Computed values

We ran r²SCAN on interstitial Br in Ti₂N (P4₂/mnm, tetragonal) (under 1 bar of Br2, if no compound forms) (remark: not checked against measurements) and found that its log10 of the solubility in Br atoms per host atom (100 °C) is -57.6, its log10 of the solubility in Br atoms per host atom (400 °C) is -34.0 and its log10 of the solubility in Br atoms per host atom (800 °C) is -23.0. We ran PBEsol on rescaled r2SCAN geometries on interstitial Br in Ni₃Si (Pm3̄m, cubic) (Br takes a site of Si and pushes that atom out, under 1 bar each of HBr and H2, if no compound forms) (remark: not checked against measurements; the small cell strains the interstitial, raising its energy) and found that its log10 of the solubility in Br atoms per host atom (100 °C) is -111.1, its log10 of the solubility in Br atoms per host atom (400 °C) is -63.4 and its log10 of the solubility in Br atoms per host atom (800 °C) is -41.2.